Computed values

Within PBEsol, a neutral Ga vacancy (site 1 of 6) in Ga3AlN2Sb2 (space group P1) (32-atom cell, from the pure elements) (remark: doubtful) is found to have an E_form of 1.14 eV.

Within PET-OMAD-S (machine-learned potential), a neutral zirconium antisite on the titanium site (site 1 of 2) in Zr4Ti3N7 (space group P-1, triclinic) (28-atom host supercell, chemical potentials taken from the elemental phases) is found to have an E_form of -0.02 eV.

Within r2SCAN, a neutral indium vacancy (site 1 of 2) in In2NAs (space group Pmc2_1, orthorhombic) (32-atom host supercell, chemical potentials taken from the elemental phases) is found to have an E_form of 3.80 eV.

Within r2SCAN, a neutral Se vacancy (site 1 of 6) in WMo3S2Se6 (space group Pm) (24-atom cell, from the pure elements) (remark: doubtful: it includes the strain energy of another functional's geometry) is found to have an E_form of 2.85 eV.

Within r2SCAN+D3(BJ), a neutral H interstitial in CaCu11Si (space group P-1) (26-atom cell, from the pure elements) is found to have an E_form of -0.07 eV.

Within AM05, a neutral titanium antisite on the gold site in TiAu2Sn (space group P4/mmm, tetragonal) (32-atom host supercell, chemical potentials taken from the elemental phases) (remark: doubtful: it includes the strain energy of another functional's geometry) is found to have an E_form of -0.33 eV.

Within rev-vdW-DF2, a neutral molybdenum antisite on the tungsten site in WMo2S5Te (space group P3m1, trigonal) (63-atom host supercell, chemical potentials taken from the elemental phases) (remark: doubtful: it includes the strain energy of another functional's geometry) is found to have an E_form of -0.14 eV.

A neutral Pd-on-Au antisite in Pt3Pd4Au (space group C2/m) (32-atom cell, from the pure elements) was studied in OFR2 (remark: doubtful: it includes the strain energy of another functional's geometry), where its E_form equals 0.07 eV.

A neutral silver vacancy (site 2 of 3) in Au6Ag5Ge (space group Immm, orthorhombic) (36-atom host supercell, chemical potentials taken from the elemental phases) was studied in PBEsol, where its E_form equals 0.58 eV.

Within AM05, a neutral Rh vacancy in TaNbMoRh (space group F-43m) (32-atom cell, from the pure elements) (remark: doubtful: it includes the strain energy of another functional's geometry) is found to have an E_form of 3.16 eV.

Within HSE06, a neutral nitrogen interstitial in NpH3 (space group P-3m1, trigonal) (H-rich limit, 48-atom supercell) (remark: doubtful: it includes the strain energy of another functional's geometry) is found to have an E_form of -2.43 eV.

A neutral V vacancy in SrHfV2O8 (space group P-1) (36-atom cell, from the pure elements) was studied in HSE06, where its E_form equals 12.33 eV.

Within LDA, a neutral yttrium antisite on the indium site (site 2 of 2) in KYIn2Br6 (space group R3, rhombohedral) (30-atom host supercell, chemical potentials taken from the elemental phases) (remark: doubtful: it includes the strain energy of another functional's geometry) is found to have an E_form of -0.08 eV.

Within r2SCAN+D3(BJ), a neutral nitrogen vacancy (site 1 of 4) in Sc5In3N8 (space group Pmmm, orthorhombic) (32-atom host supercell, chemical potentials taken from the elemental phases) is found to have an E_form of 2.46 eV.

Within BLYP, a neutral ruthenium antisite on the vanadium site (site 1 of 2) in V2Ru3Ir3 (space group Pm, monoclinic) (32-atom host supercell, chemical potentials taken from the elemental phases) (remark: doubtful: it includes the strain energy of another functional's geometry) is found to have an E_form of 0.96 eV.

A neutral tin vacancy in Rb2Sn2O3 (space group R-3m, rhombohedral) (28-atom host supercell, chemical potentials taken from the elemental phases) was studied in SevenNet-l3i5 (machine-learned potential), where its E_form equals 2.38 eV.

A neutral Ir vacancy in IrWO5 (space group Amm2) (28-atom cell, from the pure elements) was studied in mBEEF (remark: doubtful: it includes the strain energy of another functional's geometry), where its E_form equals 1.30 eV.

A neutral gallium antisite on the arsenic site (next to 1 Al and 3 Ga) in Ga2Al4As3Sb3 (space group P3m1, trigonal) (48-atom host supercell, chemical potentials taken from the elemental phases) was studied in HSE06 (remark: doubtful: it includes the strain energy of another functional's geometry), where its E_form equals 2.58 eV.

A neutral oxygen vacancy (site 6 of 7) in Rb2Ti6O13 (space group C2/m, monoclinic) (42-atom host supercell, chemical potentials taken from the elemental phases) was studied in r2SCAN, where its E_form equals 5.73 eV.

Within r2SCAN+SOC, a neutral magnesium vacancy in MgPt6Sn (space group P4/mmm, tetragonal) (32-atom host supercell, chemical potentials taken from the elemental phases) is found to have an E_form of 3.54 eV.

A neutral bismuth antisite on the indium site in Bi3InS6 (space group Cmc2_1, orthorhombic) (40-atom host supercell, chemical potentials taken from the elemental phases) was studied in BEEF-vdW (remark: doubtful: it includes the strain energy of another functional's geometry), where its E_form equals 1.19 eV.

Within SOGGA, a neutral nitrogen self-interstitial in Hf4ZrC4N (space group R3m, rhombohedral) (40-atom host supercell, chemical potentials taken from the elemental phases) (remark: doubtful: it includes the strain energy of another functional's geometry) is found to have an E_form of 1.90 eV.

A neutral yttrium antisite on the scandium site in Y3ScO6 (space group Cmc2_1, orthorhombic) (40-atom host supercell, chemical potentials taken from the elemental phases) was studied in rVV10 (remark: doubtful: it includes the strain energy of another functional's geometry), where its E_form equals 0.51 eV.

A neutral Li interstitial in CdGa4Bi4S (space group Cm) (30-atom cell, from the pure elements) was studied in HSE06 (remark: doubtful: it includes the strain energy of another functional's geometry), where its E_form equals -0.54 eV.

A neutral sulfur vacancy in a sheet of NiTeS (36-atom host supercell, chemical potentials taken from the elemental phases) was studied in LDA (remark: doubtful: it includes the strain energy of another functional's geometry), where its E_form equals 0.71 eV.

Within SCAN+rVV10, a neutral oxygen vacancy in BaSbAsO6 (space group P312, trigonal) (27-atom host supercell, chemical potentials taken from the elemental phases) (remark: doubtful: it includes the strain energy of another functional's geometry) is found to have an E_form of 3.63 eV.

A neutral oxygen vacancy (4-fold site) in BaH4O3 (space group Pmc2_1, orthorhombic) (32-atom host supercell, chemical potentials taken from the elemental phases) was studied in HSE06, where its E_form equals 3.73 eV.

A neutral magnesium vacancy (site 1 of 4) in Mg7NiO8 (space group P4/mmm, tetragonal) (32-atom host supercell, chemical potentials taken from the elemental phases) was studied in vdW-DF-cx (remark: doubtful: it includes the strain energy of another functional's geometry), where its E_form equals 6.67 eV.

A neutral gold vacancy (6-fold site) in Au5AgGa2 (space group I4/mcm, tetragonal) (32-atom host supercell, chemical potentials taken from the elemental phases) was studied in HSE06 (remark: doubtful: it includes the strain energy of another functional's geometry), where its E_form equals 0.22 eV.

A neutral nitrogen self-interstitial in GaAl2N3 (space group P4/nmm, tetragonal) (48-atom host supercell, chemical potentials taken from the elemental phases) was studied in SevenNet-l3i5 (machine-learned potential), where its E_form equals 2.69 eV.

Within PBEsol, a neutral Mg-on-La antisite in MgLa2GeO6 (space group R-3) (30-atom cell, from the pure elements) is found to have an E_form of 5.38 eV.

Within PET-OMat-S (machine-learned potential), a neutral lanthanum self-interstitial in La2AgAl7 (space group P-4m2, tetragonal) (30-atom host supercell, chemical potentials taken from the elemental phases) is found to have an E_form of 3.30 eV.